Calculated properties

According to DFT-r2SCAN, VHf2TaC4 in R-3m has an a-axis lattice constant of 3.170 Å and a unit-cell edge length c of 30.89 Å. According to DFT-PBEsol, Sc2Hf2CoIrCu2 in P-4m2, tetragonal has a mass density of 10.66 g cm⁻³, an average nearest-neighbour interatomic distance of 2.743 Å, a mean Ir–neighbor distance (8 nearest neighbors) of 2.773 Å and a mean Co–neighbor distance (8 nearest neighbors) of 2.733 Å.